DFT results

Formula  Symmetry  Method  Result
TlBr₃ (thallium(III) bromide)  C2/m  r2SCAN+rVV10  electron effective mass at 13° from the normal to the ab plane 0.50 m_0; effective electron mass at 13° to the a direction 0.63 m_0; electron mass parallel to the b-axis 0.82 m_0
Na2ZnRh2O6  C2/m  r2SCAN meta-GGA  electron mass parallel to the b-axis 4.0 m_0; effective electron mass at 3° to the a direction 5.4 m_0; electron effective mass at 3° from the normal to the ab plane 7.0 m_0
BaAl₄Te₇  Pc  r2SCAN+rVV10  effective electron mass at 3° to the a direction 0.17 m_0; electron mass parallel to the b-axis 0.81 m_0; electron effective mass at 3° from the normal to the ab plane 1.1 m_0
CsCaTaS₄  P2₁/m  r2SCAN+rVV10  electron mass parallel to the b-axis 0.74 m_0; electron effective mass along an axis tilted 4 degrees from [10−1] 2.8 m_0; electron effective mass along an axis tilted 16 degrees from [101] 4.5 m_0
KTbMo₂O₈  Pbcn  r2SCAN meta-GGA  effective mass of electrons along the crystallographic c axis 2.4 m_0; electron mass parallel to the a-axis 3.0 m_0; electron mass parallel to the b-axis 14 m_0
LuScS2Cl2  Pmm2  r2SCAN+rVV10  electron mass parallel to the a-axis 1.3 m_0; electron mass parallel to the b-axis 1.5 m_0; effective mass of electrons along the crystallographic c axis 2.7 m_0
Mg₂In₃CrS₈  R-3m  r2SCAN meta-GGA  ab-plane effective electron mass 1.1 m_0; effective mass of electrons along the crystallographic c axis 5.1 m_0
K2NaScO3  Cmme  r2SCAN meta-GGA  electron mass parallel to the a-axis 0.42 m_0; effective mass of electrons along the crystallographic c axis 0.52 m_0; electron mass parallel to the b-axis 0.52 m_0
CeEuAgTe₃  Cmcm  r2SCAN+rVV10  electron mass parallel to the a-axis 0.80 m_0; electron mass parallel to the b-axis 1.2 m_0; effective mass of electrons along the crystallographic c axis 1.8 m_0
KPb₂AcCl₈  Pmmm  r2SCAN+rVV10  effective mass of electrons along the crystallographic c axis 0.38 m_0; electron mass parallel to the a-axis 0.39 m_0; electron mass parallel to the b-axis 0.97 m_0
NaHBrCl  Cm  r2SCAN+rVV10  electron effective mass at 2° from the c axis 0.26 m_0; electron mass parallel to the b-axis 0.49 m_0; electron effective mass at 2° from the normal to the bc plane 0.50 m_0
MgAl2Si6O16  P1  r2SCAN meta-GGA  effective electron mass at 5° to the a direction 0.54 m_0; electron mass transverse to that direction 0.65 m_0
AgPdGaO₄  Imma  r2SCAN meta-GGA  electron mass parallel to the a-axis 0.43 m_0; effective mass of electrons along the crystallographic c axis 0.48 m_0; electron mass parallel to the b-axis 0.79 m_0
Bi₂CoO₃(SO₄)  Pbcm  r2SCAN+U+rVV10  effective mass of electrons along the crystallographic c axis 0.42 m_0; electron mass parallel to the b-axis 0.87 m_0; electron mass parallel to the a-axis 9.2 m_0
CH₃N₄NaO₂  P2₁/c  r2SCAN+rVV10  electron effective mass along an axis tilted 18 degrees from [101] 2.9 m_0; effective electron mass at 24° to the a direction 40 m_0
Na₂LiAsS₄  I-42m  r2SCAN meta-GGA  ab-plane effective electron mass 0.62 m_0; effective mass of electrons along the crystallographic c axis 0.84 m_0